First-principles data

compound, space group, method, result
ordered Hf0.25Zr0.75O2, No. 1, GGA-PBEsol, bulk modulus B 212 GPa
K4SeSO6, P3m1, r²SCAN, static dielectric constant ε0 8.2